Simulation summary

| formula | symmetry | theory | calculated electronic band gap [eV] |
|---|---|---|---|
| BaMg17Zn18Se18S18 | P3m1 | r2SCANh | 3.1 |
| Pb2Pa2O7 | Fd-3m | DD-RSH-CAM with spin-orbit coupling | 3.5 |
| Ga36SbN35 | P3m1 | r2SCANh | 1.8 |
| MgZn3Se4 | I-42m | an optimally tuned hybrid with spin-orbit coupling | 3.2 |
| sodalite-type tetracalcium trialuminate | - | an optimally tuned hybrid | 7.2 |
| CdZnTe2 | I-42d | HSE06 hybrid DFT | 1.8 |
| inverse spinel FeGa₂O₄ | Imma, #74 | HSE06 hybrid DFT | 1.2 |
| La₂GaN₃ | C2/c, #15 | HSE06 hybrid DFT | 2.6 |